GGA-PBEsol gives MoTi (Pm-3m) a density of states within about 0.2 eV of the Fermi level of 1.669 states/eV per atom and a mean Fermi velocity of 4.375 10⁵ m/s. GGA-PBE gives the (110) facet of zinc-blende CdSe (thickness t = 8.8 Å) an ionization energy of 5.7 eV. When CdSe (phase not stated) is measured, the ionisation energy is 6.62 eV (single crystal, (110) face, 1x1 surface). GGA-PBE gives a neutral Se-on-S antisite in Cd2SSe (R-3m) (28-atom cell) a density of states within about 0.4 eV of the Fermi level of 0.121 states/eV per atom. r²SCAN gives the (111) surface of L12 La3In (Pm-3m) (5.9 Å film) a work function of 3.1 eV.